Si(100)-(2×1) with one H on each dimer atom and adsorbed CO, molecular adsorbate, areal density 0.85 nm⁻² by RPA+rSE@PBEsol//r2SCAN+rVV10 (remark: not checked against measurements; at best metastable, as a reacted form is lower in r2SCAN+rVV10) => E_ads (negative for stable adsorption) -0.13 eV
HF adsorbed on single-layer MoSe2 without a substrate, molecular adsorbate, areal density 0.66 nm⁻² by r2SCAN+rVV10 => sum of the net atomic Bader charges over the adsorbate -0.04 e, VL shift upon adsorption 0.35 eV
free-standing (011) slab of polar orthorhombic (Pca21) HfO2 with 6 cation layers, polar axis: c, cell area: 37 Å², adsorbed H2O: 3 per face, H⁺ moved from positive to negative face: 1 by r2SCAN+rVV10 (remark: not checked against measurements) => effective CN in cation plane 1, counted from the surface toward which the polarization points 6.4, effective CN in cation plane 2, counted from the surface toward which the polarization points 6.9, effective CN in cation plane 3, counted from the surface toward which the polarization points 6.8, effective CN in cation plane 4, counted from the surface toward which the polarization points 6.7, effective CN in cation plane 5, counted from the surface toward which the polarization points 6.8, effective CN in cation plane 6, counted from the surface toward which the polarization points 6.3
GaN (wurtzite), Ca content 4.17% and Si content 4.17% of cation sites, zero external stress, single Ga44Ca2Si2N48 SQS cell, concerted ferroelectric switching via layered hexagonal geometry by GGA-PBEsol (remark: not checked against measurements) => ΔE_sw (switching barrier) 443.9 meV per formula unit, energy difference between the reversed and initial states at fixed dopant positions 1.8 meV per formula unit, P_s along c (ΔP/2) 132.7 μC cm⁻²
adsorbate-free Ru(0001), F atom (bonded to S; one of 2 alike) of intact adsorbed SF4, at a coverage of 0.99/nm² by r2SCAN+rVV10 (remark: at best metastable, as a reacted form is lower) => internuclear distance of the fluorine-sulfur bond 1.63 Å, height z (z = 0 at the top heavy atom of the adsorbate-free surface) 3.2 Å
Cu substituting for Ru in amorphous Ru70Ta30, averaged over the different sites by RPBE on r2SCAN geometries (remark: not checked against measurements; a learned potential made the glass; sites were chosen for an easy hop of the host's atom) => vacancy binding energy, E_b, with a neighbouring Ru vacancy (positive if attractive) 0.11 eV, E_m into a neighbouring V_Ru 0.25 eV
amorphous In-Ga oxide (In:Ga = 3:1), O atom (bonded to 2 In and 1 Ga at 1.84 to 2.32 Å), defect-free, quenched sample 2 by HSE06 on r2SCAN geometries (remark: such values missed their lab check; a learned potential made the glass) => ¹⁷O quadrupole coupling C_Q (eQV_zz/h) 4.58 MHz
gas-phase reaction GaEt3 + H2O → GaEt2(OH) + C2H6 by ωB97M(2)//PBE0-D3(BJ) (remark: not checked against measurements) => molar enthalpy of reaction, Δ_rH_m, at 298 K -92.5 kJ/mol